AlNOZn (Pmc2₁), C_O center by HSE06 hybrid DFT -> transition level above valence band (+1/0) 0.64 eV, transition level below conduction band (+1/0) 2.80 eV, transition level above valence band (0/-1) 1.55 eV, transition level below conduction band (0/-1) 1.89 eV, transition level above valence band (-1/-2) 2.88 eV, transition level below conduction band (-1/-2) 0.56 eV
Mg₂N₃Ta (C2/m), Li_Mg center, 2d position, fractional coordinates 0, 0.5, 0.5 by DD-RSH-CAM -> transition level above valence band (0/-1) 0.00 eV, transition level below conduction band (0/-1) 2.39 eV